Calculated properties

The reaction C11H19O2* + H2 → Hthd + H* at a full inhibitor layer of 2,2,6,6-tetramethyl-3,5-heptanedione (enol) (bound by Hthd + OH* → C11H19O2* + H2O; 1.4 per nm²) on amorphous SiO$_{2}$ surface with an OH density of 4.1 nm⁻² (cell footprint 1.45 nm², gas pressure set to 10 Pa) was studied in transition-state theory on rev-vdW-DF2//r²SCAN+rVV10 (remark: r2SCAN+rVV10 missed its lab check on layers' densities and losses; one patch of a glass that a learned potential made; the reference surface relaxed to a lower form; the slab has a lower form), where its k$_{B}$ T² d ln k/dT for the reaction from the adsorbed state at 250 °C equals 1.87 eV, its log10(k/s⁻¹) from the adsorbed state at 250 °C equals -7.1, its common logarithm of the rate coefficient for the reverse process (per second) at 250 °C equals 0.4, its Arrhenius activation energy for desorption of the gaseous product at 250 °C equals 0.69 eV, its decadic logarithm of the rate constant for release of the gaseous product from the surface in s⁻¹ at 250 °C equals 11.3 and its log10 of the reaction probability at 250 °C equals -21.0. SiCl$_{2}$SiCl$_{3}$(ads) → SiCl$_{3}$(ads) + SiCl$_{2}$(ads) on TaSi$_{2}$(10$\bar{1}$2) with Si termination was studied in harmonic transition-state theory on optB88-vdW//rev-vdW-DF2 (remark: the same calculation in rev-vdW-DF2 missed its lab check on barriers), where its log10 of the forward rate constant in s⁻¹ at 200 °C equals 6.0, its log10 of the forward rate constant in s⁻¹ at 300 °C equals 7.1, its log10 of the forward rate constant in s⁻¹ at 400 °C equals 7.9 and its base-10 logarithm of the per-site reverse rate constant in s⁻¹ at 300 °C and unit coverages equals 4.4. Ir(211) with an adlayer of Al atoms (supercell area of 1.09 nm²) was studied in r²SCAN+rVV10//rev-vdW-DF2 (remark: not checked against measurements), where its ΔE$_{f}$ per adsorbate at 0.9 nm^-2 vs. Al(s), mean equals -2.49 eV, its ΔE$_{f}$ per adsorbate at 3.7 nm^-2 vs. Al(s), mean equals -2.40 eV, its ΔE$_{f}$ per adsorbate at 5.5 nm^-2 vs. Al(s), mean equals -2.26 eV, its ΔE$_{f}$ per adsorbate at 7.3 nm^-2 vs. Al(s), mean equals -2.08 eV, its ΔE$_{f}$ per adsorbate at 11.0 nm^-2 vs. Al(s), mean equals -1.85 eV and its ΔE$_{f}$ per adsorbate at 14.6 nm^-2 vs. Al(s), mean equals -1.38 eV. Within r²SCAN+rVV10, tetragonal (P42/nmc) HfO2 with Zr on 50% of the cation sites, with the dopants filling adjacent cation planes in turn, normal to the polar phase's b axis (stress-free, Hf16Zr16O64 cell) is found to have a mean Z* of Zr of 5.39 e, a mean Z* of Hf of 5.34 e and a mean Z* of O of -2.68 e. Within r²SCAN on r²SCAN+rVV10 geometries, a Cl atom (in Cl2Sn; bonded to Sn, and to 2 Ni of the surface) of reacted SnCl4 (split into Cl2Sn (on Ni and Si) and 2 × Cl (on Si)) on clean NiSi(010) (Pnma setting, b the shortest axis) (at a coverage of 0.89/nm²) (remark: the thin slab distorts; the surface is metastable, as it has a lower form; other products may be lower) is found to have an atoms-in-molecules (AIM) charge on Cl in the ground state of -0.60 e, a Bader charge on core-ionised Cl, counting the hole's positive charge of -0.04 e and a screening electrons gained by the adsorbate with the core hole (Bader count, which overstates charge transfer) of 0.58. Within ωB97M-V//ωB97X-D3(BJ), gaseous MeC≡CMe (name: 2-butyne) is found to have an ionisation energy (vertical) of 9.52 eV and an adiabatic ionisation energy of 9.22 eV. Within scalar-relativistic ωB97M-V, a pair of neutral B and Mo atoms in vacuum (lowest-energy state found, separate α and β spatial orbitals) (remark: unlike r2SCAN's) is found to have a N$_{α}$ − N$_{β}$ at R = 0.9 Å of 1, a N$_{α}$ − N$_{β}$ at R = 1.2 Å of 1 and a N$_{α}$ − N$_{β}$ at R = 1.6 Å of 1. Within r²SCAN+rVV10, Y/Nb co-substituted Pca2₁ HfO$_{2}$ (Y on 6.25% of cation sites, Nb on 6.25% of cation sites) ((001) film, 0% biaxial strain, one Hf$_{28}$Y$_{2}$Nb$_{2}$O$_{64}$ SQS) is found to have a density ρ of 9.944 g/cm^3 and an effective polar-mode frequency of 305 1/cm. the gas-phase reaction AlMe2(iPr) → AlHMe2 + propene was studied in PBE0-D3(BJ), where its absolute value of the TS imaginary frequency equals 704 1/cm, its C-H distance of the breaking bond at the TS equals 1.697 Å, its Al-C distance of the breaking bond at the TS equals 2.152 Å and its d$_{TS}$(Al-H), forming bond equals 1.677 Å. Within LAK on r²SCAN geometries, an O atom (bonded to 2 In, 1 Ga and 1 Zn; 3.26 Å from the defect) (the higher in coupling of 2 such) at an O vacancy holding two H (charge +2; as one H on metal and a hydroxyl; the missing O was bonded to 1 Ga and 3 Zn; nearest metals Zn at 1.8 Å, Zn at 1.9 Å, Zn at 2.7 Å, Ga at 3.1 Å and In at 3.4 Å) in InGaZnO$_{4}$ with an amorphous structure (remark: such values missed their lab check; a learned potential made the glass) is found to have a ¹⁷O C_Q of 2.63 MHz. a free-standing (100) slab of tetragonal (P42/nmc) Hf$_{0.5}$Zr$_{0.5}$O$_{2}$ with 8 cation layers (clean (2×1) surface unit cell, Hf planes alternating with Zr planes, indexed to a 3.6 × 3.6 × 5.2 Å bulk cell) was studied in one-shot HSE06 on r²SCAN+rVV10 orbitals and geometries (remark: not checked against measurements; it may have no barrier to the lower form; only metastable; the k-mesh can miss a band edge), where its electron affinity χ referenced to the bulk CBM on the side with the higher vacuum level equals 3.20 eV and its E$_{ea}$ relative to the bulk conduction-band edge (face with the lower vacuum energy) equals 1.70 eV. Within GGA-PBEsol, Nb (Im-3m) (in tension along [100], other stresses relaxed) (remark: past the first instability in r2SCAN) is found to have a true axial stress σ$_{t}$ under 20% tensile strain of 18.3 GPa. Within RPBE on r²SCAN+rVV10 geometries, one Pb atom on free-standing monolayer h-BN with a four-atom hole (one N and its three neighbours) (remark: not checked against measurements; leaving the opening costs more) is found to have a permeation barrier across the sheet, referenced to the landing site of 0.17 eV. Within harmonic transition-state theory on r²SCAN+rVV10//rev-vdW-DF2, BCl$_{3}$(a) → BCl$_{2}$(a) + Cl(a) on the Mo(110) facet (remark: the same calculation in rev-vdW-DF2 missed its lab check on barriers) is found to have a log10 of the forward rate constant in s⁻¹ at 200 °C of 12.3, a log10 of the forward rate constant in s⁻¹ at 300 °C of 12.4, a log10 of the forward rate constant in s⁻¹ at 400 °C of 12.5, a base-10 logarithm of the per-site reverse rate constant in s⁻¹ at 300 °C and unit coverages of 2.9 and a base-10 logarithm of the reactive sticking coefficient at 300 °C of 0.0. Within ωB97M-V//ωB97X-D3(BJ), the gas-phase dissociation ScCl2(OEt)⁺ → ScCl2⁺ + OEt (remark: not checked against measurements; a structure keeps a stray imaginary mode) is found to have a dissociation energy D_0 of 2.29 eV. Within LAK on r²SCAN geometries, R3m InGaZnO$_{4}$ with 11.1% of the Zn atoms replaced by Sb (1.4×10²¹ cm⁻³) (crystal with separate Ga and Zn layers, neutral dopants in a periodic supercell, undoped r2SCAN lattice parameters, without SOC) (remark: not checked against measurements) is found to have an E(lowest split CBM level, doped) − E$_{CBM}$(undoped) of -1.082 eV, a fraction of conduction-band-edge spectral weight in the lowest of the split levels of 41 %, a change in energy on doping of the second-lowest level arising from the conduction band edge splitting of 0.551 eV and an unfolded spectral weight of the second-lowest component of the split conduction band minimum of 57 %. Within ωB97M-V//ωB97X-D3(BJ), gaseous MoCp2H2 (name: bis(cyclopentadienyl)dihydridomolybdenum) (remark: not checked against measurements) is found to have an ionisation energy (vertical) of 6.32 eV and an adiabatic ionisation energy of 6.15 eV. Within PBEsol + Boltzmann transport with a constant mean free path, hexagonal Li$_{3}$Zn$_{2}$Sn$_{4}$ (P6$_{3}$/mmc) (r2SCAN-relaxed structure) (remark: the same calculation in r2SCAN missed its lab check) is found to have an apparent carrier concentration from the magnitude of the mean Hall coefficient at 295 K of 0.518 ×10²² cm⁻³ and a carrier Hall mobility normalised to a mean free path of 1 nm at 295 K of 3.79 cm2/V·s. Within LAK on r²SCAN geometries, an O atom (bonded to 2 In, 1 Ga and 1 Zn at 1.92 to 2.25 Å) in amorphous indium gallium zinc oxide with an atomic ratio of In:Ga:Zn = 5:1:6 (sample 2, generated by quenching, no defect introduced) (remark: such values missed their lab check; a learned potential made the glass; the sign means little, as η is near 1) is found to have a ¹⁷O C_Q of -2.72 MHz. a free-standing (-101) film of 8 cation layers cut from monoclinic (P21/c) HfO2 (with 3 NH3 taken up on each face per 35 Å² cell) was studied in r²SCAN+rVV10 (remark: the same calculation in HSE06 missed its lab check; some molecules are loosely bound and turn easily; sensitive to the arrangement of H; the k-mesh can miss a band edge), where its ionisation energy from the bulk band edge (face with the higher vacuum level) equals 4.67 eV and its bulk-referenced IP of the surface with the lower vacuum energy equals 4.16 eV. The initial uptake of MoF6 with no inhibitor on TiN(111), with a full layer of O in the places of the next N, and H on one O in three versus amorphous Si3N4 with 4.3 NH2 and 4.3 NH per nm² (precursor pressure of 10 Pa) was studied in transition-state theory on optB88-vdW//r²SCAN+rVV10 (no better than guessing on published processes) (remark: r2SCAN+rVV10 missed its lab check on sticking probabilities; first steps on ideal surfaces, not a film's selectivity; one patch of a glass that a learned potential made; the limits are for a further step that takes 1 s or no time; the slab has a lower form; this approach missed its lab check on selectivity), where its log₁₀ of uptake rate on oxidized TiN over Si$_{3}$N$_{4}$ (lower limit, 550 °C) equals 0.5 and its upper bound of the log10 uptake-rate ratio of oxidised TiN to Si$_{3}$N$_{4}$ at 550 °C equals 1.5. An O atom (neighbours Zn at 1.94 Å (which has 4 O), Zn at 2.05 Å (4 O), Zn at 2.07 Å (4 O), In at 2.30 Å (5 O); 2.68 Å from the defect) at an O vacancy (charge +1; the missing O was bonded to 2 In and 2 Zn; nearest metals Zn at 1.8 Å, Zn at 2.3 Å, In at 2.4 Å, In at 2.6 Å and Zn at 2.8 Å) in a-In-Zn-O (cation ratio In:Zn = 1:3) was studied in r²SCAN (remark: not checked against measurements; a learned potential made the glass; it may ionize in a larger cell; this form is never the stable one in HSE06), where its isotropic component of the ¹⁷O hyperfine tensor equals -70.5 MHz, its ¹⁷O hyperfine coupling A$_{xx}$ (smallest-magnitude principal value) equals -65.1 MHz, its oxygen-17 principal hyperfine parameter A of intermediate magnitude equals -65.5 MHz and its ¹⁷O hyperfine principal value (largest in magnitude) equals -81.1 MHz. Within RPBE-D3(0) on r²SCAN+rVV10 geometries, an isolated Se atom on suspended pristine monolayer h-BN (remark: r2SCAN+rVV10 missed the one such barrier measured; bonds of the sheet break open; the atom probably desorbs more easily than it passes; partly strain, at r2SCAN+rVV10's lattice constant) is found to have an activation energy for crossing the sheet from the site where it lands of 7.04 eV. the elementary reaction Ru(CH$_{3}$C(CH$_{2}$)C(CH$_{2}$)CH$_{2}$)(CO)$_{3}$* → Ru(CO)$_{3}$* + CH$_{3}$C(CH$_{2}$)C(CH$_{2}$)CH$_{2}$* on the Al termination of RuAl(100) was studied in harmonic transition-state theory on RPBE//rev-vdW-DF2, where its log10 of the forward rate constant in s⁻¹ at 200 °C equals 12.9, its log10 of the forward rate constant in s⁻¹ at 300 °C equals 12.9, its log10 of the forward rate constant in s⁻¹ at 400 °C equals 12.9 and its base-10 logarithm of the per-site reverse rate constant in s⁻¹ at 300 °C and unit coverages equals -2.6.